Task: estimate the PBEsol result for MoHfO<sub>4</sub> (I4<sub>1</sub>/amd, tetragonal).
Answer: volume 10.3 Å³ per atom